Calculated properties

Within Boltzmann equation in the hybrid HSE06, rhombohedral CdIn₄As₄Se (#160) (temperature: 300) (remark: k-mesh untested) is found to have a mean phonon thermal conductivity at 300 K from Boltzmann transport with the HSE06 hybrid functional of 10.93 W/(m·K), a lattice thermal conductivity along the least conductive direction at 300 K (BTE, HSE06) of 8.95 W/(m·K) and a κL,max/κL,min at 300 K (HSE06, BTE) of 1.33.

Within Boltzmann equation in the hybrid HSE06, monoclinic Hf₃SnO₈ (#3) (temperature: 300) is found to have a mean phonon thermal conductivity at 300 K from Boltzmann transport with the HSE06 hybrid functional of 12.17 W/(m·K), a lattice thermal conductivity along the least conductive direction at 300 K (BTE, HSE06) of 9.16 W/(m·K), a κL,max/κL,min at 300 K (HSE06, BTE) of 1.52, a mode-averaged relative phonon linewidth ⟨Γ/ω⟩ (HSE06 + BTE, 300 K) of 1.30 % and a proportion of lattice thermal conductivity due to interband phonon tunnelling at 300 K (Boltzmann transport, HSE06) of 3.00 %.

Within Boltzmann equation in the hybrid HSE06, hexagonal ScInO₃ (#185) (temperature: 300) is found to have a mean phonon thermal conductivity at 300 K from Boltzmann transport with the HSE06 hybrid functional of 2.51 W/(m·K), a lattice thermal conductivity along the least conductive direction at 300 K (BTE, HSE06) of 2.07 W/(m·K), a κL,max/κL,min at 300 K (HSE06, BTE) of 1.64, a mode-averaged relative phonon linewidth ⟨Γ/ω⟩ (HSE06 + BTE, 300 K) of 5.66 % and a proportion of lattice thermal conductivity due to interband phonon tunnelling at 300 K (Boltzmann transport, HSE06) of 27.99 %.

orthorhombic FeAs₄ (#20) (temperature: 300) was studied in Boltzmann equation in the hybrid HSE06, where its mean phonon thermal conductivity at 300 K from Boltzmann transport with the HSE06 hybrid functional equals 14.77 W/(m·K), its lattice thermal conductivity along the least conductive direction at 300 K (BTE, HSE06) equals 13.19 W/(m·K), its κL,max/κL,min at 300 K (HSE06, BTE) equals 1.29, its mode-averaged relative phonon linewidth ⟨Γ/ω⟩ (HSE06 + BTE, 300 K) equals 0.35 % and its proportion of lattice thermal conductivity due to interband phonon tunnelling at 300 K (Boltzmann transport, HSE06) equals 0.46 %.

rocksalt strontium monoxide (temperature: 300) was studied in Boltzmann equation in the hybrid HSE06, where its mean phonon thermal conductivity at 300 K from Boltzmann transport with the HSE06 hybrid functional equals 11.65 W/(m·K), its lattice thermal conductivity along the least conductive direction at 300 K (BTE, HSE06) equals 11.65 W/(m·K), its κL,max/κL,min at 300 K (HSE06, BTE) equals 1.00, its mode-averaged relative phonon linewidth ⟨Γ/ω⟩ (HSE06 + BTE, 300 K) equals 2.99 % and its proportion of lattice thermal conductivity due to interband phonon tunnelling at 300 K (Boltzmann transport, HSE06) equals 1.00 %. Experiment gives SrO (Fm-3m) a thermal conductivity of 5 W/(m K) (cubic, 293 K).

Within Boltzmann equation in the hybrid HSE06, Hg3CdTe4 (P-43m) (temperature: 300) is found to have a mean phonon thermal conductivity at 300 K from Boltzmann transport with the HSE06 hybrid functional of 1.10 W/(m·K), a lattice thermal conductivity along the least conductive direction at 300 K (BTE, HSE06) of 1.10 W/(m·K), a κL,max/κL,min at 300 K (HSE06, BTE) of 1.00 and a mode-averaged relative phonon linewidth ⟨Γ/ω⟩ (HSE06 + BTE, 300 K) of 6.10 %.

MgTeO4 (Pbcn) (temperature: 300) was studied in Boltzmann equation in the hybrid HSE06, where its mean phonon thermal conductivity at 300 K from Boltzmann transport with the HSE06 hybrid functional equals 6.88 W/(m·K), its lattice thermal conductivity along the least conductive direction at 300 K (BTE, HSE06) equals 5.52 W/(m·K), its κL,max/κL,min at 300 K (HSE06, BTE) equals 1.65, its mode-averaged relative phonon linewidth ⟨Γ/ω⟩ (HSE06 + BTE, 300 K) equals 1.39 % and its proportion of lattice thermal conductivity due to interband phonon tunnelling at 300 K (Boltzmann transport, HSE06) equals 5.07 %.

Within Boltzmann equation in the hybrid HSE06, orthorhombic GdAsTe (#62) (temperature: 300) (remark: without scattering by spins, k-mesh untested) is found to have a mean phonon thermal conductivity at 300 K from Boltzmann transport with the HSE06 hybrid functional of 5.21 W/(m·K), a lattice thermal conductivity along the least conductive direction at 300 K (BTE, HSE06) of 3.65 W/(m·K) and a κL,max/κL,min at 300 K (HSE06, BTE) of 1.98.